Calculated properties

Crystal & Symmetry & System & Functional & Result & experiment \\
\hline
InSeI & Pnnm & - & r2SCAN & m$_e$* 0.22 m0 & - \\
Br$_2$Lu$_2$P & P$\bar{3}$m1 & - & r2SCAN & lowest principal resistivity ρ$_{min}$ at 300 K (phonon scattering only) 19.75 μΩ·cm; ρ$_{max}$/ρ$_{min}$ over crystal directions 83.44; Ziman resistivity ρ$_e$-ph at T = 77 K (r²SCAN) 5.36 μΩ·cm; temperature coefficient of the phonon-limited resistivity at 300 K in r2SCAN 0.36 % per K; Drude mean free time of electrons at 300 K from the r2SCAN functional 13.5 fs; r2SCAN plasma frequency 3.51 eV & - \\
P$_2$RaZn$_2$ & P$\bar{3}$m1 & - & r2SCAN & net spin moment 0.00 μB per atom & - \\
BiF$_2$HO & Cc & - & r2SCAN & average volume per atom 12.8 Å^3/atom & - \\
BaS$_2$Te & P$\bar{4}$2$_1$m & gap: HSE06, wavelength: 589, thickness: 500 & r2SCAN with independent particles and HSE06's gap & spread in the absorption edge across light polarizations 0.12 eV; optical absorption coefficient α at 589 nm 0.04 per μm; maximum theoretical power conversion efficiency (PCE) of a solar absorber layer 500 nm thick 12.8 %; ε$_∞$ (IPA) 7.46 & - \\
WO2Cl2 & Pmn21 & - & r2SCAN & crystal density 4.40 g/cm³; atomization energy per atom 5.03 eV per atom & WO2Cl2 (orthorhombic): density = 4.67 g/cm³ (298 K) \\
Ca3Cu2O4Cl2 & I4/mmm & - & r2SCAN & average volume per atom 14.4 Å^3/atom & - \\
Li2GePo3 & Cmc21 & - & r2SCAN with spin-orbit coupling & valence-band-edge spin splitting calculated with r²SCAN 48 meV; α$_R$ (VBM, r2SCAN) 0.99 eV Å; single-axis spin fraction at the valence band edge in r²SCAN 94 %; overall proportion of VBM spin polarization along one axis from r2SCAN 87 %; r2SCAN spin splitting at the conduction band minimum 16 meV & - \\
CuGa$_3$P$_2$S$_2$ & P$\bar{4}$m2 & - & r2SCAN+rVV10 & ε(0) 10.7 & - \\
Na2Li(SH)3 & Cm & - & r2SCAN+rVV10, averaged at 300 K & ⟨m$_h$*⟩ 1.73 m0 & - \\
Cs$_2$I$_5$Sb & P4/mmm & - & r2SCAN & net spin moment 0.00 μB per atom & - \\
cubic antiperovskite CInNi$_3$ & - & - & r2SCAN & crystal density 8.90 g/cm³; energy relative to competing phases 48 meV per atom; atomization energy per atom 4.84 eV per atom; density of states at the Fermi energy 0.42 per eV per atom & - \\
Mg2Ti2CO3 & R-3m & - & PBEsol & crystal density 4.43 g/cm³; density of states at the Fermi energy 0.26 per eV per atom & - \\
B$_4$F$_3$HO$_5$ & Pc & - & HSE06 & computed energy band gap 9.87 eV & - \\
CsLuO$_2$ & R3 & - & r2SCAN & net spin moment 0.00 μB per atom & - \\
AlCu$_3$ & P6$_3$/mmc & - & r2SCAN & ΔH$_f$ -0.20 eV per atom & AlCu3 (phase not stated): formation enthalpy = -16.8 kcal/mol (298 K) \\